Calculated properties

Task: estimate the DFT-r2SCAN result for ordered MnFe₂Ge₀.₅Si₀.₅ in R-3m.
Answer: magnitude of CQ(Ge) 5.09 MHz, highest zero-field quadrupole resonance frequency of the Ge nuclei 0.776 MHz, silicon electric field gradient (Vzz) 0.81 ×10²¹ V/m² and ηQ(Si) 0.07